r2SCAN meta-GGA predicts that Ge in Fd-3m, cubic (biaxial tension, ε_xx = ε_yy, σ_zz = 0, z ⊥ (111)) has a strain energy at 12% biaxial strain of 258.1 meV atom⁻¹, a strain energy at 14% biaxial strain of 331.6 meV atom⁻¹, a strain energy at 16% biaxial strain of 409.3 meV atom⁻¹, a strain energy at 18% biaxial strain of 489.9 meV atom⁻¹, a strain energy at 20% biaxial strain of 571.7 meV atom⁻¹ and a strain energy at 22% biaxial strain of 653.6 meV atom⁻¹.
r2SCAN meta-GGA predicts that Si in Fd-3m, cubic ([100] tensile deformation with full transverse and shear relaxation) has a strain energy at 30% tensile strain of 678.5 meV atom⁻¹ and a strain energy at 32.5% tensile strain of 758.0 meV atom⁻¹.
r2SCAN+rVV10 gives C in P6_3/mmc, hexagonal (graphitic phase, sheared on the (0001) plane in the [2-1-10] direction, remaining stresses zero) an E_strain at shear strain γ = 10.9% of 1.1 meV atom⁻¹, an E_strain at shear strain γ = 11.4% of 1.2 meV atom⁻¹, an E_strain at shear strain γ = 12.2% of 1.3 meV atom⁻¹, an E_strain at shear strain γ = 14% of 1.5 meV atom⁻¹ and an E_strain at shear strain γ = 17.5% of 1.7 meV atom⁻¹.
r2SCAN meta-GGA gives HfO2 in P2_1/c, monoclinic (baddeleyite-type, a < b < c setting, β = 100°, fully relaxed uniaxial tension in the [10-1] direction) a strain energy at 10.4% tensile strain of 66.9 meV atom⁻¹, a strain energy at 11.2% tensile strain of 76.5 meV atom⁻¹ and a strain energy at 12.5% tensile strain of 89.1 meV atom⁻¹.
r2SCAN meta-GGA gives InP in F-43m, cubic (pure shear stress on the (001) plane in the [100] direction) (remark: past the peak, where the crystal may have given way) an E_strain at shear strain γ = 30.6% of 429.6 meV atom⁻¹.
r2SCAN meta-GGA gives an ordered alloy with Al on 1 of 2 Ga sites in GaN in P6_3mc, hexagonal (WZ structure, P3m1 GaAlN2 cell, charge state q = 0, Al substituted on whole (0001) planes, tension ∥ [0001], other σ_ij = 0) a strain energy at 1% tensile strain of 1.2 meV atom⁻¹, a strain energy at 2.5% tensile strain of 7.7 meV atom⁻¹, a strain energy at 5% tensile strain of 30.8 meV atom⁻¹, a strain energy at 7.5% tensile strain of 68.1 meV atom⁻¹, a strain energy at 10% tensile strain of 117.5 meV atom⁻¹ and a strain energy at 12.5% tensile strain of 175.8 meV atom⁻¹.
r2SCAN meta-GGA predicts that RuAl in Pm-3m (in biaxial tension in (100), equal strains in the plane, free along its normal) (remark: run without spin, though a magnetic state lies lower at the highest stress; past the first instability in r2SCAN) has a strain energy at 12% biaxial strain of 350.7 meV atom⁻¹, a strain energy at 14% biaxial strain of 458.2 meV atom⁻¹, a strain energy at 16% biaxial strain of 571.9 meV atom⁻¹ and a strain energy at 18% biaxial strain of 687.6 meV atom⁻¹.
r2SCAN meta-GGA gives AlN in P6_3mc, hexagonal (wurtzite phase, under pure shear stress on the (10-11) plane in the [-12-10] direction) an E_strain at shear strain γ = 21% of 171.7 meV atom⁻¹, an E_strain at shear strain γ = 24.5% of 224.4 meV atom⁻¹, an E_strain at shear strain γ = 26.2% of 251.0 meV atom⁻¹ and an E_strain at shear strain γ = 28% of 276.5 meV atom⁻¹.